Calculated properties

Q: What does rev-vdW-DF2 give for incoming N atom adsorbed on Ir(111) with 2.9 PF3 per nm² already on the surface (1.03 nm² surface supercell) (remark: this method missed its lab check on clean surfaces)?
A: The ΔE_form (ref. NH3(g) and H2(g)) is 0.56 eV and the ΔΔE_ads vs. clean surface (positive = weaker binding) is 0.06 eV.

Q: What does DD-PBE0 give for interstitial O in amorphous In-Ga-Zn oxide (In:Ga:Zn = 3:1:2) (at a site where it rests at charge 0 as a peroxide ion, with O bonded to Zn at 1.93 Å, In at 2.44 Å, and O bonded to In at 2.27 Å, In at 2.31 Å, In at 2.32 Å, Fermi level at the conduction band minimum, against ½O2) (remark: a learned potential made the glass; not checked against measurements, and a related check on crystals missed; one site in one model; includes a lasting rearrangement of the glass)?
A: The energy of formation for charge state -2 is -1.68 eV.

Task: estimate the DFT-HSE06 result for interstitial C near the interface of Al2O3 on 4H-SiC(0001) (5.4 Å into the 4H-SiC from interface 2, the C face, (000-1), of 4H-SiC against Al2O3, bonded to 1 C + 2 Si at charge +2, bonded to 4 Si at charge -2, Fermi level at the VBM of 4H-SiC, against graphite) (remark: one site in one model; its depth differs with its charge; not checked against measurements).
Answer: formation energy for a defect charge of +2 3.89 eV and formation energy for a defect charge of -1 8.92 eV

Q: What does HISS give for near-interface V_O, amorphous SiO2 on 1L MoS2 (a-SiO2, distance to interface 1: 7.5 Å, site coordination: 2 Si, EF = E_VBM(ML MoS2), reference: O2 molecule) (remark: one site in one model; not checked against measurements)?
A: The formation energy for a defect charge of +1 is 7.32 eV and the formation energy for a defect charge of 0 is 6.10 eV.

Task: estimate the DFT-HSE06 result for Ga on Hf's site near the interface of amorphous HfO2 on amorphous InGa3Zn2O8 (1.5 Å into the amorphous HfO2 from interface 2, at a site bonded to 6 O, Fermi level at the VBM of amorphous InGa3Zn2O8, against α-Ga and hcp Hf) (remark: one site in one model; includes a wider rearrangement of the stack; a hybrid's energy for a metal is a doubtful reference; not checked against measurements).
Answer: formation energy for a defect charge of 0 6.97 eV

Task: estimate the HISS result for V_Si near the interface in SiO2/4H-SiC model 3, with SiO2 on both polar faces (3.2 Å into the 4H-SiC from interface 1, the Si face, (0001), of 4H-SiC against SiO2, at a site bonded to 4 C, Fermi level at the VBM of 4H-SiC, against Si) (remark: one site in one model; not checked against measurements).
Answer: formation energy for a defect charge of -1 9.63 eV, formation energy for a defect charge of -2 12.11 eV, formation energy for a defect charge of -3 15.28 eV and formation energy for a defect charge of -4 19.05 eV

Task: estimate the r2SCAN+rVV10//rev-vdW-DF2 result for adsorbed SiH3SiH2SiH2 on Si-terminated TaSi2(10-12) carrying 9.2 pre-adsorbed Cl per nm² (1.53 nm² surface supercell) (remark: the same calculation in rev-vdW-DF2 missed its lab check on clean surfaces; the surface itself rearranges; the layer rearranges into a higher form than its reference, and a lower one may exist; the layer has a lower arrangement that the search missed; may include a further rebuilding of the surface; the layer is metastable).
Answer: ΔE_form (ref. SiH4(g) and H2(g)) 0.65 eV

Task: estimate the r2SCAN+rVV10//rev-vdW-DF2 result for HCO on (CH3)3CN-precovered Mo(321) (3.0 (CH3)3CN/nm²) (1.67 nm² surface supercell) (remark: the same calculation in rev-vdW-DF2 missed its lab check on clean surfaces; the layer has a lower arrangement that the search missed; the search may have missed a lower arrangement of the layer).
Answer: formation energy (gas-phase references: CH4, H2O, H2) 0.41 eV

Task: estimate the HISS result for gallium substituting for hafnium near the interface of amorphous HfO2 on amorphous InGaZnO4 (0.6 Å into the amorphous HfO2 from interface 2, at a site bonded to 8 O, Fermi level at the VBM of amorphous InGaZnO4, against α-Ga and hcp Hf) (remark: one site in one model; a hybrid's energy for a metal is a doubtful reference; not checked against measurements).
Answer: formation energy for a defect charge of +1 5.46 eV, formation energy for a defect charge of 0 7.73 eV and formation energy for a defect charge of -1 9.54 eV

Q: What does RPBE//rev-vdW-DF2 give for SiH3SiH2SiH2 on iPr-dad-precovered Co/Si-terminated CoSi(100) (0.6 iPr-dad/nm²) (1.56 nm² cell, iPr-dad: 1,4-diisopropyl-1,4-diazabutadiene) (remark: the same calculation in rev-vdW-DF2 missed its lab check on clean surfaces; an adsorbed state may be short-lived)?
A: The ΔE_form (ref. SiH4(g) and H2(g)) is -1.80 eV.

Task: estimate the HISS result for tungsten on the hafnium site near the a-HfO2/1L-WSe2 interface (5.9 Å into the amorphous HfO2 from interface 1, at a site bonded to 7 O, Fermi level at the VBM of monolayer WSe2, against bcc W and hcp Hf) (remark: one site in one model; a hybrid's energy for a metal is a doubtful reference; not checked against measurements).
Answer: formation energy for a defect charge of +2 6.01 eV, formation energy for a defect charge of +1 6.06 eV and formation energy for a defect charge of 0 6.51 eV

Task: estimate the HISS result for a near-interface interstitial H atom in the Al2SiO5-on-GaN(0001) stack (1.8 Å into the GaN from interface 1, the Ga face, (0001), of GaN against Al2SiO5, bonded to 1 N at charge +1, bonded to 1 Ga at charge -1, Fermi level at the VBM of GaN, against H2 molecules) (remark: one site in one model; the H stays a proton, with its electrons on the stack's own atoms; not checked against measurements).
Answer: formation energy for a defect charge of 0 2.17 eV

Task: estimate the DFT-r2SCAN result for hydrogen interstitial near the heterointerface of an amorphous La2O3 film on amorphous SiO2 (a-La2O3, 2.8 Å from interface 1, neighbours 1 La + 1 O at q = +1, 4 La at q = -1, EF = VBM of a-La2O3, μ from the H2 molecule) (remark: one site in one model; the H stays a proton, with its electrons on the stack's own atoms; not checked against measurements).
Answer: formation energy for a defect charge of 0 0.97 eV

Task: estimate the optB88-vdW//rev-vdW-DF2 result for O atom adsorbed on the mixed Al/Co-terminated CoAl(110) surface with 6.6 O/nm² preadsorbed (0.91 nm² surface supercell) (remark: the same calculation in rev-vdW-DF2 missed its lab check on clean surfaces).
Answer: ΔE_form (ref. H2O(g) and H2(g)) -1.09 eV and ΔΔE_ads vs. clean surface (positive = weaker binding) -0.17 eV

Q: What does DFT-r2SCAN give for O interstitial in amorphous In-Ga-Zn-O (In:Ga:Zn = 4:1:1) (site-averaged, Fermi level at the conduction band minimum (n-type limit), ½O2 reference) (remark: a learned potential made the glass; not checked against measurements, and a related check on crystals missed)?
A: The energy of formation for charge state -2 is -0.61 eV.

Q: What does DFT-HSE06 give for hydrogen interstitial near the heterointerface of an amorphous Al2O3 film on amorphous Si3N4 (host a-Si3N4, depth from interface 2: 3.8 Å, bonded neighbors: 1 N at q = +1, 1 Si at q = -1, Fermi level: VBM of a-Si3N4, reservoir: H2 molecules) (remark: one site in one model; not checked against measurements)?
A: The formation energy for a defect charge of +1 is -2.11 eV.

Q: What does HISS give for an As vacancy near the pseudomorphic Al0.25Ga0.75As/GaAs(001) interface (6.4 Å into the GaAs from interface 1, at a site bonded to 4 Ga, Fermi level at the VBM of GaAs, against grey As) (remark: one site in one model; not checked against measurements)?
A: The formation energy for a defect charge of +3 is 2.99 eV, the formation energy for a defect charge of +2 is 3.27 eV, the formation energy for a defect charge of +1 is 3.34 eV, the formation energy for a defect charge of 0 is 4.34 eV and the formation energy for a defect charge of -1 is 5.26 eV.

Task: estimate the r2SCAN+rVV10//rev-vdW-DF2 result for Al(iPr-amd)Cl adsorbed on Al-terminated NiAl(100) (iPr-amd: N,N'-diisopropylacetamidinate) (remark: the same calculation in rev-vdW-DF2 missed its lab check).
Answer: formation energy w.r.t. Al(s) + CH4(g) + NH3(g) + HCl(g) + H2(g) 2.65 eV

Task: estimate the DFT-HSE06 result for tin substituting for zinc near the interface of amorphous Al2O3 on amorphous InGaZn4O7 (1.4 Å into the amorphous InGaZn4O7 from interface 2, at a site bonded to 4 O, Fermi level at the VBM of amorphous InGaZn4O7, against grey Sn and hcp Zn) (remark: one site in one model; a hybrid's energy for a metal is a doubtful reference; not checked against measurements).
Answer: formation energy for a defect charge of +1 -0.45 eV and formation energy for a defect charge of 0 1.31 eV

Task: estimate the DFT-r2SCAN result for interstitial O near the interface of SiO2 on Si0.75Ge0.25(001) strained to Si (0.1 Å into the Si0.75Ge0.25 from interface 1, bonded to 2 Si at charge 0, bonded to 2 Si at charge -2, Fermi level at the VBM of Si0.75Ge0.25, against O2 molecules) (remark: one site in one model; not checked against measurements).
Answer: formation energy for a defect charge of 0 -4.08 eV

Task: estimate the RPBE//rev-vdW-DF2 result for adsorbed H on CH2CHCH2-precovered (2.9 nm⁻²) Ni-terminated δ-Ni2Si(100) (cell axes ordered b < a < c) (1.05 nm² surface supercell) (remark: the same calculation in rev-vdW-DF2 missed its lab check on clean surfaces).
Answer: formation energy relative to H2(g) -0.12 eV and ΔΔE_ads vs. clean surface (positive = weaker binding) 0.06 eV

Task: estimate the optB88-vdW//rev-vdW-DF2 result for SiI3* on the Si-terminated hexagonal MoSi2(10-11) surface (remark: the same calculation in rev-vdW-DF2 missed its lab check; the surface itself rearranges; an adsorbate has partly split).
Answer: formation energy (gas-phase references: HI, SiH4, H2) -3.57 eV

Q: What does HISS give for interstitial Zn near the a-SiO2/a-InGaZnO4 interface (model 2) (0.7 Å into the amorphous SiO2 from interface 1, bonded to 4 O at charge +2, bonded to 4 O at charge 0, Fermi level at the VBM of amorphous InGaZnO4, against hcp Zn) (remark: one site in one model; includes a wider rearrangement of the stack; a hybrid's energy for a metal is a doubtful reference; not checked against measurements)?
A: The formation energy for a defect charge of +2 is -6.57 eV and the formation energy for a defect charge of 0 is -0.01 eV.

Q: What does DD-PBE0 give for interstitial Cl in amorphous In-Ga-Zn oxide (In:Ga:Zn = 1:1:4) (at a site where it rests at charge -1 as a chloride ion, with Cl bonded to Zn at 2.45 Å, Zn at 2.49 Å, Zn at 2.65 Å, Zn at 2.76 Å, Fermi level at the conduction band minimum, against ½Cl2) (remark: a learned potential made the glass; not checked against measurements; one site in one model; includes a lasting rearrangement of the glass)?
A: The energy of formation for charge state -1 is -1.33 eV.

Task: estimate the RPBE//rev-vdW-DF2 result for CH3CHOH adsorbed on Rh(111) precovered with 1.9 (EtCp) per nm² (1.57 nm² cell) (remark: the same calculation in rev-vdW-DF2 missed its lab check on clean surfaces).
Answer: formation energy (gas-phase references: CH4, H2O, H2) 2.37 eV

Task: estimate the optB88-vdW//rev-vdW-DF2 result for CHOH/Ru(0001) with 2.5 acac nm⁻² preadsorbed (1.59 nm² cell, acac: acetylacetonate) (remark: the same calculation in rev-vdW-DF2 missed its lab check on clean surfaces).
Answer: formation energy (gas-phase references: CH4, H2O, H2) 1.07 eV

Q: What does optB88-vdW//rev-vdW-DF2 give for Hf(MeCp)2(CH3) adsorbed on Si-terminated HfSi(210) (axes b < c < a) (remark: the same calculation in rev-vdW-DF2 missed its lab check)?
A: The formation energy referenced to solid Hf and gas-phase CH4 and H2 is 9.53 eV.

Task: estimate the RPBE//rev-vdW-DF2 result for Pt(CH3)3Cp adsorbed on Si-terminated PtSi(011) (axes b < a < c) precovered with 3.8 N(CH3)2 per nm² (1.58 nm² surface supercell) (remark: the same calculation in rev-vdW-DF2 missed its lab check on clean surfaces).
Answer: formation energy (against Pt(CH3)3Cp(g)) 0.37 eV

Task: estimate the optB88-vdW//rev-vdW-DF2 result for Al(N(CH3)2)2Cp adsorbed on Al/Cu-terminated θ-CuAl2(101) (remark: the same calculation in rev-vdW-DF2 missed its lab check; the surface itself rearranges).
Answer: formation energy relative to gas-phase Al(N(CH3)2)2Cp -2.41 eV and energy of formation from Al(s), CH4(g), NH3(g) and H2(g) 6.51 eV

Task: estimate the r2SCAN+rVV10//rev-vdW-DF2 result for SiH3 adsorbed on Ni/Si-terminated NiSi(111) precovered with 8.6 CO per nm² (1.16 nm² cell) (remark: the same calculation in rev-vdW-DF2 missed its lab check on clean surfaces; the surface itself rearranges; the layer rearranges into a higher form than its reference, and a lower one may exist).
Answer: ΔE_form (ref. SiH4(g) and H2(g)) -0.37 eV and ΔΔE_ads vs. clean surface (positive = weaker binding) 0.60 eV

Q: What does rev-vdW-DF2 give for Cu(acac) adsorbed on Al/Cu-terminated η2-CuAl(001) (axes b < c < a) (acac: acetylacetonate) (remark: this method missed its lab check)?
A: The energy of formation from Cu(s), CH4(g), H2O(g) and H2(g) is 3.41 eV.

Q: What does DFT-r2SCAN give for arsenic on the gallium site near the interface of Al2O3 on cation-terminated In0.5Ga0.5As(001) (0.6 Å into the In0.5Ga0.5As from interface 1, the upper cation-terminated (001) face of In0.5Ga0.5As against Al2O3, at a site bonded to 2 As + 2 O, Fermi level at the VBM of In0.5Ga0.5As, against grey As and α-Ga) (remark: one site in one model; not converged with the cell's size; not checked against measurements)?
A: The formation energy for a defect charge of +1 is 1.85 eV and the formation energy for a defect charge of 0 is 1.84 eV.